Computed values

When a surface Zr atom (bonded to 5 O, and to O of the adsorbate; 1.1 Å below the adsorbate-free surface's top heavy atom) beside intact adsorbed EtCOOH on bare monoclinic ZrO2(-111) (coverage 0.75 per nm²) is calculated with PBEsol ΔSCF on r²SCAN+rVV10 geometries (remark: its lab check passed, but had no case like this; at best metastable, as a reacted form is lower; a bond of the surface opens; less sure for a transition metal in a compound), the Zr 3d5/2 BE shift from the substrate signal is -0.11 eV.
When a Zr atom (bonded to 4 N, and to As of the surface) of intact adsorbed Zr(NMe2)4 on clean GaAs(110) slab (adsorbate coverage of 0.74 per nm²) is calculated with PBEsol ΔSCF on r²SCAN+rVV10 geometries (remark: not checked against measurements; less sure, as electrons probably drifted into a level that the hole pulls down; less sure for a transition metal in a compound), the Zr 3d5/2 CLS relative to Zr bonded to 4 N in gaseous TDMAZ is 0.61 eV.
When a Zr atom (bonded to 4 Cl, and to O of the surface) of intact adsorbed ZrCl4 on β-Si3N4(0001) slab terminated by 6.0 OH and 6.0 NH per square nanometer of surface (adsorbate coverage of 0.67 per nm²) is calculated with PBEsol ΔSCF on r²SCAN+rVV10 geometries (remark: not checked against measurements; the surface is metastable, as it has a lower form; a bond of the surface opens; less sure for a transition metal in a compound), the Zr 3d5/2 binding energy shift relative to Zr bonded to 4 Cl in gas-phase ZrCl4 is -1.30 eV.